1. Co2GeSi (No. 4): PBEsol volume 11.3 Å3/atom
2. titanium niobium aluminum carbide Ti3NbAl2C2 (No. 156), B substitutional on C (next to 6 Ti), on 1 of 8 sublattice sites: PBE (remark: doubtful: the average over energy may be far from the value at the Fermi level itself, and can even change the other way) D(E) averaged from about 0.4 eV below to about 0.4 eV above EF 0.412 states/eV per atom
3. hcp Hf (P63/mmc), (10-10) surface, 8.2 Å film: r²SCAN calculated electronic band gap 0.00 eV; vs lab value: bulk Hf (hcp, P63/mmc): band gap = 0 eV (a metal, no gap)
4. MnFe2Co intermetallic (No. 99), (110)-oriented surface, d_slab = 7.9 Å: MACE-MPA-0 (machine-learned potential) specific surface energy 2.33 J m⁻²
5. Sc4AlGaN6 (C2/m), (010) surface, 13.8 Å film: PBEsol specific surface energy 2.75 J m⁻²
6. Pb2SeSO6 (No. 6): LDA (remark: doubtful: it includes the strain energy of another functional's geometry) mixing energy relative to PbSO3 and PbSeO3 in the P21/m structure -0.273 meV/atom
7. CeAl2 (Fd-3m), Zr substituting for Ce, 25% Zr: PBEsol D(E) averaged from about 0.4 eV below to about 0.4 eV above EF 1.583 states/eV per atom, spin polarisation of the electronic states near the Fermi level 36.20 %, net spin magnetic moment per cell 2.192 μB, max. atomic spin moment ms 0.587 μB
8. rutile-type chromium(IV) oxide, neutral O-site vacancy, supercell size: 24 atoms: r²SCAN average outward movement of the atoms coordinating the defect site 0.201 Å, largest displacement magnitude among host-lattice atoms 0.297 Å
9. Pd2AuSn2 (P3m1): PBEsol unit cell dimension a 4.450 Å, unit-cell edge length c 5.590 Å, crystallographic density Dx 11.21 g/cc, mean NN distance 2.686 Å, minimum distance between any two atoms 2.611 Å
10. rock-salt gadolinium(III) nitride: HSE06+D3(BJ) net magnetic moment μ 3.50 μB per atom; vs lab value: saturation moment per atom = 3.3 μB (0 K)
11. europium monotelluride (001) (No. 225), d_slab = 9.6 Å: PET-OMat-S (machine-learned potential) specific surface energy 0.30 J m⁻²
12. Nb2RuPt (P4/mmm): PBEsol D(E) averaged from about 0.4 eV below to about 0.4 eV above EF 0.812 states/eV per atom